| crystal | system | method | remark | common logarithm of the reaction probability per surface collision from the gas phase at 300 °C, layer blocking not included |
|---|---|---|---|---|
| reaction Ru(dmpd)2* → Ru(dmpd)* + dmpd* on Ru(10-15) precovered with 5.9 NH per nm² | 1.69 nm² cell, dmpd: 2,4-dimethylpentadienyl | harmonic transition-state theory on RPBE//rev-vdW-DF2 | the layer rearranges into a higher form than its reference, and a lower one may exist; the search may have missed a lower arrangement of the layer; may be too fast, as any rise to the separated fragments isn't counted; DFT didn't follow the whole path | -20.7 |
| reaction Rh(CH2CHCHCH2)(Cp)* → Rh(CH2CHCHCH)(Cp)* + H* on Rh(111) precovered with 1.9 (Cp) per nm² | simulation cell of 1.57 nm² in the surface plane | harmonic transition-state theory on RPBE//rev-vdW-DF2 | may be too fast, as any rise to the separated fragments isn't counted | -24.0 |
| reaction AlH3(N(CH3)3)* → AlH2(N(CH3)3)* + H* on Ir(111) precovered with 2.5 Me-amd per nm² | 1.61 nm² cell, Me-amd: N,N'-dimethylacetamidinate | harmonic transition-state theory on RPBE//rev-vdW-DF2 | may be too fast, as any rise to the separated fragments isn't counted | 0.0 |
| elementary step H2O* → OH* + H* on C6H6-covered Mo(110) with 1.7 preadsorbed C6H6 per nm² | simulation cell of 1.75 nm² in the surface plane | harmonic transition-state theory on rev-vdW-DF2 | this method missed its lab check on clean surfaces' barriers; any barrier to entering the layer is left out | -0.2 |